r2SCAN+rVV10 run on lanthanum manganese antimonide La2MnSb4 (space group P-4m2, No. 115), 121Sb Mössbauer effect finished: site-averaged isomer shift δ_IS (rel. to InSb) = 0.01 mm/s
r2SCAN+U run on scandium titanium vanadium oxide ScTi2VO6 (space group P1, No. 1) finished: splitting between the top valence band and the next same-spin band = 0.12 eV
r2SCAN run on CePdGa5 (space group P4/mmm) finished: ρ × λ (worst axis) = 39.5 ×10⁻¹⁶ Ω m²
r2SCAN run on Hf-Cr-Fe-Al compound HfCrFeAl (space group F-43m, No. 216) finished: absolute difference between majority- and minority-spin VBM energies = 0.51 eV, fully spin-polarised energy range at the bottom of the conduction band = 0.06 eV